{"compound": "Fe4Al", "space_group": "R-3m, no. 166", "method": "phonons alone in PBEsol, with the spins held in order, at 300 K", "electron-phonon resistivity ρe-ph at room temperature [μΩ·cm]": 20.63, "electronic mean free path ℓ (300 K, phonon scattering only) [nm]": 9.2}
{"compound": "ZrTi2O6", "space_group": "Imma", "method": "r2SCAN meta-GGA", "remark": "without LO-TO splitting", "highest optical phonon frequency at Γ [cm^-1]": 807}
{"compound": "TlPbCl3", "space_group": "Cmcm, no. 63", "method": "r2SCAN+rVV10", "net spin moment [μB per atom]": 0.00}
{"compound": "PbIBr", "space_group": "Pnma", "method": "r2SCAN meta-GGA", "ε∞": 6.44}